Calculated properties

La2HfN3 [No. 71] by r2SCAN → formation energy from the elements -1.55 eV atom⁻¹
LaPt2Be2 [I4/mmm], no spin by r2SCAN → formation energy from the elements -0.85 eV atom⁻¹
PrAgAl2 [No. 166] by r2SCAN → formation energy from the elements -0.45 eV atom⁻¹
AgCrS2 [No. 160] by r2SCAN → formation energy from the elements -0.74 eV atom⁻¹